DFT results

| Compound | Space group | Case | measured | Method | Remark | Result |
|---|---|---|---|---|---|---|
| Sn$_3$SSe$_2$ (10$\bar{1}$0) | P$\bar{3}$m1 | thickness t = 14.4 Å | - | DFT-HSE06 | doubtful: the step to a band edge, which was taken from another method's bands, may not hold here | computed smallest direct gap 0.598 eV |
| ordered Ge$_{0.9375}$Si$_{0.0625}$ | P3m1 | neutral germanium monovacancy (site 10 of 15), 48-atom supercell | - | DFT-r2SCAN | doubtful | net spin moment of the cell 0.367 μB; largest spin moment on one atom 0.041 μB |
| Ga4Sc3AlO12 | P1 | - | - | r²SCAN+rVV10 | - | volume 11.2 Å³ per atom |
| Li2Ga | Cmcm | Hg substituting for Ga, 1 in 12 | - | DFT-PBEsol | doubtful | lattice constant a 4.514 Å; lattice constant b 9.466 Å; lattice constant c 4.346 Å; mean distance from the doped site to its 14 nearest neighbours 2.921 Å |
| beta-CuPd | - | - | a = 2.99 Å (CsCl type) | DFT-r2SCAN | - | lattice constant a 2.984 Å |
| AlB3P2As2 | R3m | Se substituting for As (3-fold site), 1 in 8 | - | DFT (LDA) | - | substitution energy 1.19 eV |
| Al$_7$AsSb$_6$ | R3m | neutral aluminum monovacancy (site 3 of 7), supercell size: 42 atoms, reference: pure elements | - | DFT-r2SCAN | - | formation energy 3.19 eV |
| lanthanum lutetium oxide (11$\bar{2}$0) | P3m1 | thickness t = 3.8 Å | - | HSE06@PBE | - | ionization potential 5.81 eV |